{"compound": "Mg₂ZrO₄", "space_group": "No. 12", "system": "C in an interstitial position", "method": "r2SCAN, against HSE06's band edges", "defect's donor level, below the conduction-band bottom [eV]": 2.28, "defect's acceptor level, above the valence-band top [eV]": 3.28, "defect's deepest level, from the nearer band edge [eV]": 2.52}
{"compound": "Ti₉In₃O₂", "space_group": "No. 164", "system": "no spin", "method": "r²SCAN", "volume [Å³ per atom]": 15.5}
{"compound": "Sc₁₀Ge₃Te₃", "space_group": "No. 189", "system": "(112̄2) surface", "method": "r2SCAN+rVV10", "surface energy [J/m²]": 1.21}
{"compound": "Sr₃Ga₂O₆", "space_group": "No. 139", "method": "G0W0 from r2SCAN (with r2SCAN's spin-orbit coupling added)", "calculated least direct gap by G0W0 with spin-orbit coupling [eV]": 4.19, "calculated excess of the least direct gap over the band gap by G0W0 with spin-orbit coupling [eV]": 0.72}